Simulation summary

Q: What does LAK on r²SCAN geometries give for an O atom (bonded to 1 Ga and 2 Zn; 2.72 Å from the defect) at interstitial H (charge -1; as H on metal; nearest metals Ga at 1.6 Å, Zn at 2.9 Å, Ga at 3.2 Å, In at 3.2 Å and Ga at 3.3 Å) in am-InGaZnO4 (remark: such values missed their lab check; a learned potential made the glass; usually not the lowest form at this charge)?
A: The ¹⁷O QCC (C_Q) is 5.01 MHz.

Task: estimate the HSE06 on r²SCAN geometries result for an O atom (bonded to 3 In at 2.05 to 2.14 Å) in amorphous In-Ga oxide (In:Ga = 3:1) (defect-free, quenched sample 2) (remark: such values missed their lab check; a learned potential made the glass).
Answer: ¹⁷O QCC (C_Q) 5.21 MHz

Task: estimate the r²SCAN result for an O atom (bonded to 1 In and 3 Zn; 3.28 Å from the defect) at an O vacancy holding one H (charge +1; as H on metal; the missing O was bonded to 1 In, 1 Ga and 1 Zn; nearest metals Ga at 1.9 Å, Zn at 2.3 Å, In at 2.6 Å, Zn at 3.0 Å and In at 3.5 Å) in a-InGaZnO (In:Ga:Zn = 4:2:3) (remark: such values missed their lab check; a learned potential made the glass).
Answer: ¹⁷O QCC (C_Q) -0.93 MHz and EFG tensor asymmetry 0.88

Q: What does LAK on r²SCAN geometries give for an O atom (bonded to 2 In and 2 Zn; 3.20 Å from the defect) at an O vacancy (charge 0; the missing O was bonded to 1 In and 3 Zn; nearest metals Zn at 1.7 Å, In at 1.9 Å, Zn at 2.1 Å, Zn at 2.4 Å and Zn at 3.2 Å) in a-InZnO (In:Zn = 1:3) (remark: such values missed their lab check; a learned potential made the glass; it may ionize in a larger cell)?
A: The ¹⁷O QCC (C_Q) is 1.36 MHz.

Q: What does r²SCAN give for an O atom (bonded to 3 In and 1 Zn; 3.52 Å from the defect) at interstitial H (charge -1; as H on metal; nearest metals In at 1.8 Å, Zn at 1.8 Å, In at 3.0 Å, Zn at 3.1 Å and Zn at 3.2 Å) in amorphous In-Ga-Zn oxide (In:Ga:Zn = 2:1:2) (remark: such values missed their lab check; a learned potential made the glass; usually not the lowest form at this charge)?
A: The ¹⁷O QCC (C_Q) is 3.80 MHz and the EFG tensor asymmetry is 0.58.

Q: What does HSE06 on r²SCAN geometries give for an O atom (bonded to 2 In and 2 Zn; 2.97 Å from the defect) at interstitial H (charge -1; as H on metal; nearest metals Zn at 1.6 Å, In at 2.3 Å, In at 2.5 Å, Zn at 2.8 Å and In at 3.1 Å) in a-InZnO (In:Zn = 1:2) (remark: such values missed their lab check; a learned potential made the glass; the structure isn't a minimum in HSE06; usually not the lowest form at this charge; includes a lasting rearrangement of the glass)?
A: The ¹⁷O QCC (C_Q) is 3.35 MHz.

Q: What does LAK on r²SCAN geometries give for an O atom (of a hydroxyl; neighbours Zn at 2.03 Å (which has 4 O), In at 2.36 Å (6 O), In at 2.39 Å (6 O); H at 0.969 Å; 0.97 Å from the defect) at interstitial H (charge +1; as a hydroxyl; nearest metals Zn at 2.4 Å, In at 2.7 Å, Ga at 2.8 Å, In at 2.8 Å and Zn at 3.0 Å) in a-InGaZnO (In:Ga:Zn = 5:1:3) (remark: such values missed their lab check; a learned potential made the glass)?
A: The ¹⁷O QCC (C_Q) is -6.51 MHz and the EFG tensor asymmetry is 0.51.

Task: estimate the r²SCAN result for an O atom (bonded to 2 In and 1 Zn at 1.91 to 2.11 Å) in a-InGaZnO (In:Ga:Zn = 3:1:2) (defect-free, quenched sample 5) (remark: such values missed their lab check; a learned potential made the glass).
Answer: ¹⁷O QCC (C_Q) 5.56 MHz and EFG tensor asymmetry 0.29